Simulation summary

crystal, space group, case, method, remark, electron band mass [m₀]
H₄Sn, I4̄3m, -, GLLB-SC, doubtful, 1.84
C₂₆H₂₆S₂, P1̄, at 2 GPa, HSE06+D3(BJ), doubtful: the cell isn't fully relaxed, 2.48
ClF₆Na, R3̄, -, r²SCAN, doubtful, 2.06
AlGa₄InO₁₂Sc₂, C2, "+2% uniaxial strain along [100], other dimensions held", GLLB-SC, doubtful: the differences between the cells may be largely numerical noise or rounding, 0.39
C₈H₃₂N₄O₁₆P₄, I4̄, at 4 GPa, rVV10, -, 1.16
CaNPSr₂, Imma, -, r²SCAN, -, 0.27
GaAl4BP6, P3m1, -, HSEsol, -, 0.25
AlCoO₆Sc₂, R3, -, AM05, -, 4.29
GeO₆PbTi₂, Fm3̄m, at 8 GPa, LDA, doubtful, 0.59
Ba₂S₅SnSr₂, P1, P1 order with 56% unlike pairs, vdW-DF2, doubtful, 0.49
BaSrCl4, P4/mmm, "+2.4% biaxial strain in the (110) plane, other dimensions held", TASK, -, 0.88
CsRbPtC2, P3m1, -, r2SCAN+rVV10, -, 0.35
Zn2SSe, R3m, at 3 GPa, GLLB-SC, -, 0.17
Cu2MnSnS4, Fmm2, -, r²SCAN, -, 0.18
O₈Sr₃V₂, C2, "+1.6% biaxial strain in the (001) plane, other dimensions held", r²SCAN, doubtful, 2.27
Br₂Cl₄Hf₃, P3m1, -, HSE06+D3, -, 0.58